DFT results

| Crystal | Theory | Remark | Sharvin-corrected specific resistance [fΩ m²] | Average electron reflection coefficient [%] | Ballistic Landauer conductance per unit area [×10¹⁵ S/m²] |
|---|---|---|---|---|---|
| Σ3 (111)[1-10] symmetric tilt grain boundary (coherent twin) in fcc Ir | LAK + Landauer transport | the same calculation in r2SCAN missed its lab check | 0.0989 | 15.5 | 1.571 |